non-crystalline HfO2 with 6.7 surface OH groups per square nanometer, tris(cyclopentadienyl)lanthanum adsorbed on a full inhibitor layer of (dimethylamino)trimethylsilane (bound by SiMe3(NMe2) + H* → SiC3H9* + C2H7N; 2.5 per nm²), supercell area 1.19 nm², p_gas = 10 Pa by transition-state theory on ωB97M-V//r²SCAN+rVV10 (remark: not checked against measurements; one patch of a glass that a learned potential made; with estimated vibrations) => lg θ_eq for molecular adsorption at 250 °C, with no reactions considered -2.0